First-principles data

Mg4PdHg2 (space group R-3m) was studied in MACE-MPA-0 (machine-learned potential), where its cell volume per atom equals 21 Å³ per atom.